At the r²SCAN level, YFeCo3B (P6/mmm) shows an elastic constant C11 of 199 GPa, an elastic constant C12 of 165 GPa, an elastic constant C13 of 102 GPa, an elastic constant C33 of 327 GPa and an elastic constant C44 of 79.4 GPa.

According to r²SCAN, CdSO₄·H₂O (P2₁/c) has an elastic constant C11 of 101 GPa, an elastic constant C12 of 36.9 GPa, an elastic constant C13 of 30.6 GPa, an elastic constant C22 of 83.4 GPa, an elastic constant C23 of 26.0 GPa and an elastic constant C33 of 38.4 GPa.

According to r2SCAN+U, FeVO4 (Cmcm) has an elastic constant C44 of 68.7 GPa, an elastic constant C55 of 56.5 GPa and an elastic constant C66 of 51.1 GPa.

At the r2SCAN+U level, V₂CaO₄ (C222₁) shows an elastic constant C11 of 327 GPa, an elastic constant C12 of 123 GPa, an elastic constant C13 of 98.2 GPa, an elastic constant C22 of 281 GPa, an elastic constant C23 of 132 GPa and an elastic constant C33 of 336 GPa.

At the r²SCAN level, C36 Fe₂Sc (P6₃/mmc) shows an elastic constant C11 of 205 GPa, an elastic constant C12 of 73.3 GPa, an elastic constant C13 of 65.0 GPa, an elastic constant C33 of 215 GPa and an elastic constant C44 of 52.1 GPa.

According to r²SCAN, Zr5Sn3Ge (P63/mcm) has an elastic constant C11 of 227 GPa, an elastic constant C12 of 72.5 GPa, an elastic constant C13 of 59.8 GPa, an elastic constant C33 of 212 GPa and an elastic constant C44 of 75.8 GPa.

At the r²SCAN level, PdNb₈Ge₂Sb₄ (I4̄2m) shows an elastic constant C11 of 264 GPa, an elastic constant C12 of 114 GPa, an elastic constant C13 of 95.3 GPa, an elastic constant C33 of 304 GPa, an elastic constant C44 of 68.5 GPa and an elastic constant C66 of 73.8 GPa.

At the r²SCAN level, MoNb (Cmmm) shows an elastic constant C11 of 385 GPa, an elastic constant C12 of 145 GPa, an elastic constant C13 of 143 GPa, an elastic constant C22 of 295 GPa, an elastic constant C23 of 215 GPa and an elastic constant C33 of 335 GPa.

According to r²SCAN, YAg5 (F-43m) has an elastic constant C11 of 128 GPa, an elastic constant C12 of 76.6 GPa and an elastic constant C44 of 31.7 GPa.

According to r²SCAN, Ga₃SiCN₃ (Pm) has an elastic constant C11 of 451 GPa, an elastic constant C12 of 82.2 GPa, an elastic constant C13 of 88.1 GPa, an elastic constant C22 of 402 GPa, an elastic constant C23 of 125 GPa and an elastic constant C33 of 398 GPa.

According to r2SCAN+rVV10, C₁₈H₂₀Cl₆N₂Si₂ (P1̄) has an elastic constant C24 of 0.3 GPa, an elastic constant C25 of 0.6 GPa, an elastic constant C26 of 1.2 GPa, an elastic constant C34 of -2.9 GPa, an elastic constant C35 of 2.6 GPa and an elastic constant C36 of -3.3 GPa.

At the r²SCAN level, Au₄TiMg (Cmmm) shows an elastic constant C11 of 244 GPa, an elastic constant C12 of 114 GPa, an elastic constant C13 of 51.9 GPa, an elastic constant C22 of 235 GPa, an elastic constant C23 of 119 GPa and an elastic constant C33 of 235 GPa.

At the r2SCAN+rVV10 level, C22H26Br2N2O2 (P-1) shows an elastic constant C44 of 8.7 GPa, an elastic constant C55 of 4.4 GPa, an elastic constant C66 of 8.7 GPa, an elastic constant C14 of 0.7 GPa, an elastic constant C15 of -0.7 GPa and an elastic constant C16 of -5.3 GPa.

According to r²SCAN, W₂Ta₈Ti (C2/m) has an elastic constant C11 of 312 GPa, an elastic constant C12 of 167 GPa, an elastic constant C13 of 148 GPa, an elastic constant C22 of 310 GPa, an elastic constant C23 of 146 GPa and an elastic constant C33 of 314 GPa.

At the r²SCAN level, LaRh6Ge3As (P-6m2) shows an elastic constant C11 of 298 GPa, an elastic constant C12 of 124 GPa, an elastic constant C13 of 147 GPa, an elastic constant C33 of 272 GPa and an elastic constant C44 of 89.9 GPa.

According to r²SCAN, TcLi₄H₅ (I4/m) has an elastic constant C11 of 70.4 GPa, an elastic constant C12 of 41.6 GPa, an elastic constant C13 of 26.4 GPa, an elastic constant C33 of 172 GPa, an elastic constant C44 of 53.2 GPa and an elastic constant C66 of 48.7 GPa.